First-principles data

DFT-r2SCAN predicts that Nb5Ir7 [Pmm2] (at 8 GPa) has a longest distance from Ir to its first shell of neighbours of 2.887 Å and a change in volume of -2.624 %.